Calculated properties

- monoclinic O6 V2 Zr1 (No. 14): r2SCAN+U+rVV10 ρ_calc 5.22 g/cc, ΔE vs. competing phases -1 meV per atom
- hexagonal O3 Sn1 W1 (No. 174): r2SCAN+rVV10 ρ_calc 8.08 g/cc, ΔE vs. competing phases 66 meV per atom, cohesive energy per atom 5.92 eV/atom
- orthorhombic Mn2 Pd2 Rh1 (No. 65): DFT-r2SCAN ρ_calc 9.81 g/cc, ΔE vs. competing phases 153 meV per atom, cohesive energy per atom 4.32 eV/atom, electronic DOS g(EF) 0.44 per eV per atom
- tetragonal B26 C1 (No. 111): SCAN ρ_calc 2.52 g/cc, electronic DOS g(EF) 0.06 per eV per atom